Computed values

At the r2SCAN+SOC level, triclinic KAgBr$_{6}$ (space group P$\bar{1}$, No. 2) shows a magnitude of the valence-band spin splitting of 0.00 meV, a coefficient α of the SOC-induced valence-band spin splitting of 0.00 eV Å, a conduction-band spin splitting Δ$_{c}$ of 0.00 meV and a conduction-band spin-splitting coefficient α of 0.00 eV Å.
According to r2SCAN+SOC, monoclinic K$_{3}$PaO$_{4}$ (space group P2/c, No. 13) has a magnitude of the valence-band spin splitting of 0.00 meV, a coefficient α of the SOC-induced valence-band spin splitting of 0.00 eV Å, a conduction-band spin splitting Δ$_{c}$ of 0.00 meV and a conduction-band spin-splitting coefficient α of 0.00 eV Å.
According to r2SCAN+SOC, NaK₂RbBr₄ (space group #63) has a magnitude of the valence-band spin splitting of 0.00 meV, a coefficient α of the SOC-induced valence-band spin splitting of 0.00 eV Å, a conduction-band spin splitting Δ$_{c}$ of 0.00 meV and a conduction-band spin-splitting coefficient α of 0.00 eV Å.
According to r2SCAN+SOC, triclinic C$_{15}$H$_{11}$Cl$_{2}$N$_{3}$O$_{2}$S (space group P$\bar{1}$, No. 2) has a magnitude of the valence-band spin splitting of 0.00 meV, a coefficient α of the SOC-induced valence-band spin splitting of 0.00 eV Å, a conduction-band spin splitting Δ$_{c}$ of 0.00 meV and a conduction-band spin-splitting coefficient α of 0.00 eV Å.
According to r2SCAN+SOC, triclinic C$_{14}$H$_{14}$IN$_{3}$O$_{3}$S (space group P$\bar{1}$, No. 2) has a magnitude of the valence-band spin splitting of 0.00 meV, a coefficient α of the SOC-induced valence-band spin splitting of 0.00 eV Å, a conduction-band spin splitting Δ$_{c}$ of 0.00 meV and a conduction-band spin-splitting coefficient α of 0.00 eV Å.
At the r2SCAN+SOC level, rhombohedral KAcTeSe (space group R3m, No. 160) shows a magnitude of the valence-band spin splitting of 0.00 meV, a conduction-band spin splitting Δ$_{c}$ of 1 meV and a conduction-band spin-splitting coefficient α of 0.05 eV Å.
According to r2SCAN+SOC, Cs4NaCuO2Se (space group P4/mmm) has a magnitude of the valence-band spin splitting of 0.00 meV, a coefficient α of the SOC-induced valence-band spin splitting of 0.00 eV Å, a conduction-band spin splitting Δ$_{c}$ of 0.00 meV and a conduction-band spin-splitting coefficient α of 0.00 eV Å.
At the r2SCAN+SOC level, monoclinic Fr$_{2}$Pb$_{3}$O$_{6}$ (space group C2/m, No. 12) shows a magnitude of the valence-band spin splitting of 0.00 meV, a coefficient α of the SOC-induced valence-band spin splitting of 0.00 eV Å, a conduction-band spin splitting Δ$_{c}$ of 0.00 meV and a conduction-band spin-splitting coefficient α of 0.00 eV Å.
According to r2SCAN+SOC, rhombohedral Rb$_{2}$Mg(SeO$_{3}$)$_{2}$ (space group R$\bar{3}$m, No. 166) has a magnitude of the valence-band spin splitting of 0.00 meV, a coefficient α of the SOC-induced valence-band spin splitting of 0.00 eV Å, a conduction-band spin splitting Δ$_{c}$ of 0.00 meV and a conduction-band spin-splitting coefficient α of 0.00 eV Å.
At the r2SCAN+SOC level, tetragonal Rb$_{4}$AgBr$_{5}$ (space group I4, No. 79) shows a magnitude of the valence-band spin splitting of 2 meV and a conduction-band spin splitting Δ$_{c}$ of 0.00 meV.
According to r2SCAN+SOC, rhombohedral CdIn$_{6}$Br$_{8}$ (space group R$\bar{3}$, No. 148) has a magnitude of the valence-band spin splitting of 0.00 meV, a coefficient α of the SOC-induced valence-band spin splitting of 0.00 eV Å, a conduction-band spin splitting Δ$_{c}$ of 0.00 meV and a conduction-band spin-splitting coefficient α of 0.00 eV Å.
At the r2SCAN+SOC level, orthorhombic Rb$_{2}$LiPSe$_{4}$ (space group Fddd, No. 70) shows a magnitude of the valence-band spin splitting of 0.00 meV, a coefficient α of the SOC-induced valence-band spin splitting of 0.00 eV Å, a conduction-band spin splitting Δ$_{c}$ of 0.00 meV and a conduction-band spin-splitting coefficient α of 0.00 eV Å.
According to r2SCAN+SOC, monoclinic MgZnSi$_{2}$O$_{6}$ (space group C2/c, No. 15) has a magnitude of the valence-band spin splitting of 0.00 meV, a coefficient α of the SOC-induced valence-band spin splitting of 0.00 eV Å, a conduction-band spin splitting Δ$_{c}$ of 0.00 meV and a conduction-band spin-splitting coefficient α of 0.00 eV Å.
At the r2SCAN+SOC level, trigonal Ba$_{6}$N$_{3}$H$_{2}$Cl (space group P$\bar{3}$m1, No. 164) shows a magnitude of the valence-band spin splitting of 0.00 meV, a coefficient α of the SOC-induced valence-band spin splitting of 0.00 eV Å, a conduction-band spin splitting Δ$_{c}$ of 0.00 meV and a conduction-band spin-splitting coefficient α of 0.00 eV Å.
At the r2SCAN+SOC level, InF2 (space group C2/m) shows a magnitude of the valence-band spin splitting of 0.00 meV, a coefficient α of the SOC-induced valence-band spin splitting of 0.00 eV Å, a conduction-band spin splitting Δ$_{c}$ of 0.00 meV and a conduction-band spin-splitting coefficient α of 0.00 eV Å.
According to r2SCAN+SOC, LuOI (space group P4/nmm) has a magnitude of the valence-band spin splitting of 0.00 meV, a coefficient α of the SOC-induced valence-band spin splitting of 0.00 eV Å, a conduction-band spin splitting Δ$_{c}$ of 0.00 meV and a conduction-band spin-splitting coefficient α of 0.00 eV Å.